rhombohedral TlIF$_{6}$ [R$\bar{3}$] was studied in r2SCAN, averaged at 300 K, where its average hole effective mass equals 1.80 m0.
PbMg(BO3)2 [R-3] was studied in a calculation of effective masses (r2SCAN on HSE06+D3's structure, without spin-orbit coupling), where its average hole effective mass equals 3.40 m0, its DOS effective mass of electrons m$_{de}$ equals 1.09 m0, its electron effective mass in the lightest direction equals 0.70 m0, its electron effective mass in the heaviest direction equals 3.22 m0, its vertical energy gap from the conduction band edge to the next band up equals 4.59 eV and its m*$_{DOS}$,h equals 18.23 m0.